First-principles data

At the r2SCAN level, Ag self-diffusion along the Σ5 (310)[001] symmetric tilt grain boundary in fcc Ag (remark: this method missed its lab check) shows an Ag vacancy migration energy along [001] of 0.30 eV, an Ag vacancy migration energy along [1$\bar{3}$0] of 0.40 eV, an E$_{m}$ of the Ag self-interstitial along [001] of 0.18 eV and an E$_{m}$ of the Ag self-interstitial along [1$\bar{3}$0] of 0.40 eV.